{"compound": "Ga2AlInSe6", "space_group": "Cm", "method": "SevenNet-0+D3(BJ) (machine-learned potential)", "cell volume per atom [Å3/atom]": 24}
{"compound": "YZnGa3", "system": "(100) film, about 8 Å thick, with In for the outermost Ga", "method": "GGA-PBEsol", "mean density of states in a window of roughly ±0.2 eV centred on EF [states/eV per atom]": 0.392}
{"compound": "TaCo4Ag", "space_group": "F-43m", "system": "neutral Ag on the Ta site (Ag_Ta), 24-site supercell", "method": "r²SCAN", "mean outward NN displacement Δr around the defect [Å]": 0.015, "largest displacement magnitude among host-lattice atoms [Å]": 0.020}
{"compound": "Mn2Co3Si", "space_group": "Cmmm", "system": "(010) face, 6.0 Å thick", "method": "GGA-PBEsol", "calculated bandgap energy [eV]": 0.0}
{"compound": "Ca4Sb2S", "space_group": "I-42d", "method": "MS1", "calculated widest gap in the density of states around EF [eV]": 1.528, "calculated energy gap between occupied and unoccupied states [eV]": 1.528}
{"compound": "Hf4C2SiGe", "space_group": "P-6m2", "system": "(11-20) face, 4.9 Å thick", "method": "r²SCAN", "E_vac − EF [eV]": 3.3}
{"compound": "Hf6Fe5Ni", "space_group": "Immm", "system": "(001) face, 6.6 Å thick", "method": "GGA-PBEsol", "calculated bandgap energy [eV]": 0.0}
{"compound": "Ti4SnTe8", "space_group": "F-43m", "system": "(001) face, 16.9 Å thick", "method": "GGA-PBEsol", "mean density of states in a window of roughly ±0.2 eV centred on EF [states/eV per atom]": 0.573, "DOS spin polarization near EF [%]": 32.64, "maximum atom-resolved spin moment [Bohr magnetons]": 0.491}
{"compound": "Y3RhPd2InSn2", "space_group": "Amm2", "system": "(110) face, 3.6 Å thick", "method": "GGA-PBEsol", "γ_surf [J m-2]": 1.3}
{"compound": "Ag2Cu3Al8", "space_group": "Cmmm", "system": "substitutional Zn on the Ag site (Zn_Ag), 1 of 4 replaced", "method": "GGA-PBEsol", "mean density of states in a window of roughly ±0.4 eV centred on EF [states/eV per atom]": 0.276}
{"compound": "V5RhPt4", "space_group": "P4/mmm", "system": "(110) face, 5.7 Å thick", "method": "HSE12s", "calculated bandgap energy [eV]": 0.0}
{"compound": "Sc3Ga2N5", "space_group": "Immm", "system": "(010) face, 4.4 Å thick", "method": "HSE", "VBM depth below vacuum [eV]": 4.6}